Simulation summary

1. ordered Sr1.5Ca1.5Pb5 [C2, monoclinic], with the lattice vectors of Sr3Ca3Sn10: HSE06 theoretical band-gap energy 0.00 eV
2. Al2NP [Pmma, orthorhombic]: SCAN (remark: doubtful: it includes the strain energy of another functional's geometry) E_f -0.75 eV per atom
3. CoNi4Si10 [C2/m, monoclinic], uniaxial strain ε = -3% along [001]: PBEsol theoretical band-gap energy 0.00 eV
4. SrGe2P2 [R-3m, rhombohedral]: r²SCAN+rVV10 length of lattice vector a 3.877 Å, c 25.15 Å, calculated density 4.487 g/cm3, mean nearest-neighbour (NN) spacing 2.617 Å, shortest Ge nearest-neighbour distance 2.514 Å, largest Ge–ligand distance in the first coordination shell 2.514 Å
5. tetragonal SiS2 [I-42d, tetragonal], under 6 GPa pressure: HSE06 theoretical band-gap energy 3.36 eV
6. Mg5RhCu [P4/mmm, tetragonal]: r2SCAN calculated density 3.616 g/cm3, mean nearest-neighbour (NN) spacing 2.737 Å, length of lattice vector a 4.532 Å, c 6.439 Å, Cu-site bond length averaged over the 12 nearest neighbours 2.997 Å
7. BiN2F5 [Immm, orthorhombic]: DD-PBE0 theoretical band-gap energy 7.44 eV
8. Ti4TaGe5 [P4/mmm, tetragonal]: SCAN R(589 nm) 64.65 %, refractive index at 589 nm 2.802, k (589 nm) 4.154, k (193 nm) 2.803
9. TeS2 [P-3m1, trigonal]: r²SCAN-L (remark: doubtful: it includes the strain energy of another functional's geometry) E_f 0.09 eV per atom
10. C6H12N2S4 [P-1]: HSE06+D3 calculated density 1.525 g/cm3, mean nearest-neighbour (NN) spacing 1.202 Å, length of lattice vector a 5.693 Å, b-axis lattice constant 6.728 Å, c 7.563 Å, average distance from the S site to the atoms in its nearest-neighbour shell 1.680 Å
11. epsilon-Ti2N, uniaxial strain ε = -4.5% along [001]: PET-OMat-S (machine-learned potential) strain-induced change in total energy 29.07 meV atom⁻¹, σ_uniaxial (tensile > 0) -17.77 GPa
12. Hg7S5SeTe [R3m]: r2SCAN theoretical band-gap energy 0.00 eV
13. SnHBr3 [P63, hexagonal]: rVV10 (remark: without LO-TO splitting) highest optical phonon frequency at Γ 1884 cm⁻¹
14. MgAl2PbO6 [R3, rhombohedral]: r2SCAN E_f -2.55 eV per atom
15. NaSrLaBr6 [P3, trigonal]: PBEsol (remark: doubtful) harmonic mean of the directional hole effective masses 0.908 m₀
16. Cu6SnO8 [Fm-3m, cubic], under 6 GPa pressure: MACE-MPA-0 (machine-learned potential) average volume per atom 12.8 Å³ per atom